DFT results

Within optB86b-vdW on r²SCAN geometries, vacancy-assisted molybdenum migration in RuSi in Pm-3m, No. 221 (Si-site substitutional–vacancy pair, vacancy also on the Si site) (remark: not checked against measurements; an upper bound; activation energies built on it missed their lab check) is found to have an E_m (3D) of 2.89 eV and a peak energy of the highest impurity–vacancy exchange step, measured from the most strongly bound impurity–vacancy pair of 2.11 eV. Within HSE06 on r²SCAN geometries, an O atom (bonded to 2 Ga; 2.99 Å from the defect) at an O vacancy (charge +2; the missing O was bonded to 2 Ga and 1 Zn; nearest metals Ga at 2.1 Å, Ga at 2.4 Å, Ga at 2.8 Å, Ga at 3.0 Å and Zn at 3.2 Å) in a-InGaZnO (In:Ga:Zn = 1:4:1) (remark: such values missed their lab check; a learned potential made the glass; the sign means little, as η is near 1) is found to have a ¹⁷O quadrupole coupling constant (C_Q) of 4.96 MHz. Within PBEsol on r²SCAN geometries, an extra Ir atom in organosilicate glass (SiCOH) with CH2 as a quarter of its bridges (charge 0 e, most stable site in each amorphous cell, cell-averaged) (remark: not checked against measurements; the glass is a bond-switching model) is found to have a solution energy relative to bulk Ir of 3.99 eV and a solution energy relative to a free Ir atom of -4.39 eV. Ni(CH2CHCH2)2 on Ni-terminated δ-Ni2Si(100) (b < a < c setting) with 6.7 CH3 nm⁻² preadsorbed (1.05 nm² surface supercell) was studied in RPBE//rev-vdW-DF2 (remark: the same calculation in rev-vdW-DF2 missed its lab check on clean surfaces), where its adsorption energy ΔE_ads (exothermic negative) equals 0.28 eV. Within PBEsol, Ru substitution for Si at the (114)[1-10] symmetric tilt GB in C11b-type MoSi2 (areal solute density 1/0.81 nm⁻²) (remark: not checked against measurements; the fracture surfaces are metastable) is found to have a ΔW_sep per solute atom (Rice-Wang), solute at the most stable site of either fracture surface, negative for embrittlement of 1.29 eV. surface reaction SiCl3OH* → SiCl3* + OH* over Si-terminated tetragonal WSi2(112) pre-covered by 12.9 O atoms per square nanometre (1.24 nm² surface supercell) was studied in RPBE//rev-vdW-DF2 (remark: the surface itself rearranges; it may split as it lands; may include a further rebuilding of the surface; only an estimate, as no saddle converged), where its activation energy from the adsorbed reactant equals 1.82 eV. Within RPBE on rescaled r²SCAN geometries, a freestanding 1.14-nm-thick (001)-oriented thin film of TaP in I41md, No. 109 (thickness: 8 atomic layers, termination: asymmetric (Ta on top), top-side adsorbate: ordered O at 9 atoms/nm², temperature: 300 K, transport axis: in-plane <100> with the higher conductance) (remark: not checked against measurements) is found to have a ballistic-limit G/W (chemical potential shift Δμ = -0.2 eV) of 5.62 G₀/nm, a ballistic-limit G/W (chemical potential shift Δμ = -0.1 eV) of 5.08 G₀/nm, a ballistic-limit G/W (chemical potential shift Δμ = +0.1 eV) of 3.67 G₀/nm and a ballistic-limit G/W (chemical potential shift Δμ = +0.2 eV) of 3.44 G₀/nm. Within ωB97M-V/SMD//B3LYP-D4, Si–C bond cleavage by aqueous OH⁻ in the low-k organosilicate cluster model Si(OH)3-CH3 (no extra explicit H2O, [etchant] = 1 M, associative mechanism) (remark: this method missed its lab check; with so few waters the separated reactants lie too high, so the etchant seems too reactive) is found to have a Gibbs free energy of association of the separated reactants into the reactant complex at 25 °C of -42.1 kJ/mol, a free energy of the Si–O bond-forming transition state TS1 relative to the isolated reactants at 25 °C of 13.9 kJ/mol, a ΔG(INT) vs. separated reactants (adduct, 25 °C) of -10.2 kJ/mol, a ΔG of TS2 vs. separated reactants (Si–C cleavage + H transfer, 25 °C) of 69.2 kJ/mol and a free energy of the product complex with respect to the isolated reactants at 25 °C of -127.0 kJ/mol. ZrN in Fm-3m, No. 225 (sheared along [1-10] on (110) with all other stress components relaxed to a constant 2 GPa hydrostatic tension, stress and strain in excess of their hydrostatic values) was studied in PBEsol (remark: not checked against measurements; in r2SCAN an instability sets in before the peak), where its theoretical shear strength at the first true-stress peak equals 26.5 GPa and its critical engineering shear strain at the stress peak equals 17.5 %. Within LAK on r²SCAN geometries, an O atom (bonded to 2 In and 1 Zn; 3.10 Å from the defect) at an O vacancy with one H 2.5 Å away (charge -1; as H on metal; the missing O was bonded to 3 In; the metals nearest to the vacant site are In at 1.9 Å, In at 2.2 Å, In at 2.4 Å, In at 2.5 Å and Ga at 3.6 Å) in a-InGaZnO (In:Ga:Zn = 5:1:6) (remark: such values missed their lab check; a learned potential made the glass; it may ionize in a larger cell; metals trap two of the electrons, and in HSE06 such forms are almost never as stable as charge +1; includes a lasting rearrangement of the glass) is found to have a ¹⁷O quadrupole coupling constant (C_Q) of 4.57 MHz. the reaction N2H4* → NH2NH* + H* on Mo(110) precovered with 7.1 CO per nm² (1.12 nm² cell) was studied in r²SCAN+rVV10//rev-vdW-DF2 (remark: not checked against measurements), where its reaction energy for separately adsorbed reactants and products equals -0.74 eV. Within HSE06 on r²SCAN geometries, an O atom (bonded to 1 Ga and 2 Zn; to 2 Ga and 2 Zn without the defect; 3.96 Å from the defect) at interstitial H (charge +1; as a hydroxyl; nearest metals Zn at 2.4 Å, Ga at 2.5 Å, Zn at 2.6 Å, Zn at 2.6 Å and Zn at 2.8 Å) in amorphous gallium-zinc oxide (1:5 Ga:Zn) (remark: such values missed their lab check; a learned potential made the glass; includes a lasting rearrangement of the glass) is found to have a ¹⁷O quadrupole coupling constant (C_Q) of -2.36 MHz. A substitutional niobium impurity at the molybdenum site in Mo2C in Pbcn, No. 60 was studied in r²SCAN (remark: not checked against measurements), where its heat of solution of niobium (references: bulk Nb and bulk Mo) equals -0.80 eV. Within r²SCAN, Ti on Ta's site in Ta4N5 in I4/m is found to have a QTAIM atomic charge q(Ti) of 1.81 e, an atomic magnetic moment of titanium of 0 μ_B, a V_rel of -1.7 Å3 and a minimum Ti-N distance of 2.02 angstrom. Within DD-r²SCAN + one-dimensional multiphonon theory with HSE06 coupling, a substitutional silicon impurity at the aluminum site in theta-Al2O3 (Al site surrounded by 4 O atoms averaging 1.77 Å away, m_tot(q = +1) = 0 μB, m_tot(q = 0) = 1 μB) (remark: one charge is never the lowest (negative U); from an extrapolated curve; other routes probably dominate; such values missed their lab check badly, and real capture can be far faster) is found to have an electron trapping cross-section at 300 K, direct multiphonon mechanism, trap charge +1 before capture of 4.1e-15 cm². Within r²SCAN+rVV10, a shorted capacitor of wurtzite Al0.67Sc0.33N (0001) between Mo(110) electrodes (8 cation planes thick, ordered alloy with zigzag chains of the rarer cation, bcc Mo strained to fit the film, abrupt single-domain model, polarized from bottom to top, with one N vacancy in the layer of cation plane 4 from the bottom, one per 83 Å², neutral cell, planes counted from the interface that the polarization points away from) (remark: not checked against measurements) is found to have an out-of-plane polar offset Δz(cation–anion) at cation plane 1 of 0.50 angstrom, an out-of-plane polar offset Δz(cation–anion) at cation plane 2 of 0.47 angstrom, an out-of-plane polar offset Δz(cation–anion) at cation plane 3 of 0.46 angstrom, an out-of-plane polar offset Δz(cation–anion) at cation plane 4 of 0.51 angstrom, an out-of-plane polar offset Δz(cation–anion) at cation plane 5 of 0.54 angstrom and an out-of-plane polar offset Δz(cation–anion) at cation plane 6 of 0.54 angstrom. Within LAK on r²SCAN geometries, an In atom (with a share of the trapped electrons; neighbours O at 2.18, 2.20, 2.30 and 2.38 Å; nearest metal Ga at 2.70 Å; 1.98 Å from the defect) at an O vacancy (charge 0; the missing O was bonded to 1 In and 3 Ga; nearest metals Ga at 1.4 Å, In at 2.0 Å, Ga at 2.3 Å, Ga at 2.6 Å and Ga at 3.5 Å) in a-InGaZnO (In:Ga:Zn = 1:2:1) (remark: such values missed their lab check, which had only other elements; a learned potential made the glass) is found to have a ¹¹⁵In C_Q of -273 MHz and a η_Q of 0.84. Mg transport along the Σ7 symmetric tilt grain boundary of fcc Al (boundary plane (321), tilt axis [-111]) was studied in r²SCAN (remark: this method missed its lab check), where its Q ∥ [-111] (incl. any defect formation) equals 1.24 eV and its Q ∥ [1-45] (incl. any defect formation) equals 1.24 eV. Within LAK ΔSCF on r²SCAN geometries, an In atom (with a share of the trapped electrons; neighbours O at 2.16, 2.21, 2.21 and 2.35 Å; nearest metal In at 3.00 Å; 1.96 Å from the defect) at an O vacancy (charge 0; the missing O was bonded to 4 In; nearest metals In at 1.7 Å, In at 2.0 Å, In at 2.5 Å, In at 2.9 Å and Zn at 3.7 Å) in a-InGaZnO (In:Ga:Zn = 10:1:1) (remark: not checked against measurements; a learned potential made the glass) is found to have an In 3d BE shift vs. mean In BE of the defect-free film of -0.22 eV. Within ωB97M-V/SMD//B3LYP-D4, the oxidation of the Ge–Si bond in SiGe (modeled by the cluster GeH3-SiH3) by H2O2 combined with HCl in aqueous solution (3 additional explicit water molecules, 1 M preassociated etchant, single-step oxidation) (remark: this method missed its lab check; the change with temperature is unreliable; ωB97M-V's barriers for Ge and SiGe are far above those from measured etch rates) is found to have a Gibbs energy of activation at 80 °C taken as the largest increase from the reactants or any preceding minimum of 146.4 kJ/mol and a common logarithm of the transition-state theory (TST) rate per bond per second with 1 molar pre-associated etchant at 80 °C of -8.8. SrZrO3 perovskite (1 In replacing Zr, 1 H interstitial, 8-f.u. cell) (space group P1, fully optimized lattice, most stable atomic arrangement found) was studied in PBEsol (remark: not checked against measurements), where its lowest zone-center optical phonon frequency of the 41-atom cell without LO-TO splitting equals 68 1/cm and its ω_max(Γ) (optical modes, 41-atom cell, no LO-TO splitting) equals 3238 1/cm. Si• with Ge, O and Si back bonds near the interface of HfO2/SiO2 on Si0.5Ge0.5(001) coherently strained to Si (0.7 Å into the Si0.5Ge0.5 from interface 1, the upper (001) face of Si0.5Ge0.5 against SiO2, total charge 0, reaction: Si-H → bare Si + H in a nearby bond) was studied in r²SCAN (remark: one path at one site in one model; the same calculation in HSE06 missed its lab check), where its forward barrier height equals 3.08 eV, its reverse barrier equals 0.84 eV and its reaction energy equals 2.24 eV. A C atom (bonded to 2 H and 2 C; one of 2 alike) of intact adsorbed BuOH on hydroxylated (-111) surface of monoclinic ZrO2 with 4.5 bridging OH groups per nm² (adsorption density 0.75 nm⁻²) was studied in r²SCAN+rVV10 (remark: a bond of the surface opens), where its shortest C–H bond equals 1.09 angstrom, its maximum C–H bond length equals 1.10 angstrom, its length of the shortest carbon–carbon bond equals 1.52 angstrom, its length of the longest carbon–carbon bond equals 1.53 angstrom and its z coordinate relative to the highest non-hydrogen atom of the slab without adsorbate equals 2.7 angstrom. Within r²SCAN with HSE06 band edges + a polaron self-interaction correction, a substitutional hafnium impurity at the magnesium site in Zn3MgSe4 in P-43m, No. 215 (ordered alloy) (remark: spin-orbit coupling matters here, and is left out; less sure for a partly filled d or f shell; the host's gap may be too narrow) is found to have a transition level ε(+1/+2) measured from the VBM of 1.79 eV and a transition level ε(+1/+2) measured down from the CBM of 0.85 eV.